First-principles data

rev-vdW-DF2 gives HCl* + O* → OH* + Cl* on Ru(0001) (remark: not checked against measurements) a reaction energy with each species adsorbed separately of -1.27 eV.
rev-vdW-DF2//r²SCAN+rVV10 predicts that the reaction MoO2Cl2 → MoOCl2* + O* (dissociative adsorption) on uncovered Mo(110) surface (1.12 nm² cell) (remark: not checked against measurements; other bonds change too) has a reaction energy from separated reactants to product of -4.96 eV.